DFT results

| crystal | symmetry | case | theory | computed widest band gap in the vicinity of the Fermi level [eV] | computed ε(lowest unoccupied) − ε(highest occupied) [eV] |
|---|---|---|---|---|---|
| rhombohedral Ga₇P₆As | R3m, #160 | - | HISS | 2.273 | 2.273 |
| tetragonal ordered ZnS₀.₈Te₀.₂ | I4̄, #82 | - | GAM | 2.303 | 2.303 |
| monoclinic ordered Mg₀.₂₅Cd₀.₇₅S₀.₇₅Se₀.₂₅ | Cm, #8 | - | r2SCAN+rVV10 | 1.708 | 1.708 |
| triclinic SnCd₆Si₅P₉As₃ | P1, #1 | widely separated impurity pair | HISS | 2.193 | 2.193 |